When Ba2RuTaO6 [Fm-3m] is calculated with rev-vdW-DF2 (remark: doubtful: it includes the strain energy of another functional's geometry), the formation energy is -2.73 eV atom⁻¹.